First-principles data

At the ωB97M(2)//PBE0-D3(BJ) level, the gas-phase reaction GeCl3(SH) → GeCl3 + SH (remark: not checked against measurements) shows a bond dissociation enthalpy (BDE) at 298 K of 312.4 kJ/mol.
At the r²SCAN+rVV10 level, a short-circuited SrRuO3/BaTiO3/SrRuO3 (001) capacitor with a tetragonal P4mm film and SrO-terminated electrodes (21 cation planes thick, ending in TiO2, cubic perovskite SrRuO3 strained to fit the film, abrupt single-domain model, at the interface that the polarization points away from) (remark: not checked against measurements) shows an areal density of Ti(film)–Sr(electrode) contacts of 25.4 per nm², a smallest interatomic separation between film-side Ti and electrode-side Sr of 3.40 Å, an average Ti(film)–Sr(electrode) bond length of 3.40 Å, an areal density of Ba(film)–Sr(electrode) contacts of 6.4 per nm², a smallest interatomic separation between film-side Ba and electrode-side Sr of 3.90 Å and an average Ba(film)–Sr(electrode) bond length of 3.90 Å.
According to RPBE//rev-vdW-DF2, the reaction BH2N(C(CH3)(NCH3))(CH3)* → Me-amd* + BH2* on Ru(0001) (Me-amd: N,N'-dimethylacetamidinate) has a forward activation barrier from the adsorbed reactant of 0.70 eV and a transition-state energy referenced to the vapor-phase reactant of -0.64 eV.
At the transition-state theory on HSE06-D3(BJ)//r²SCAN+rVV10 level, bis(cyclopentadienyl)cobalt adsorbed on amorphous SiO2 surface with an OH density of 4.1 nm⁻² (1.45 nm² cell) (remark: not checked against measurements; one patch of a glass that a learned potential made; the slab has a lower form) shows an Arrhenius E_des for intact molecular desorption at 250 °C of 0.86 eV, a log10 of the rate coefficient for molecular desorption in s⁻¹ at 150 °C of 6.8, a log10 of the rate coefficient for molecular desorption in s⁻¹ at 250 °C of 8.8, a log10 of the rate coefficient for molecular desorption in s⁻¹ at 350 °C of 10.1 and a log10 of the rate coefficient for molecular desorption in s⁻¹ at 450 °C of 11.0.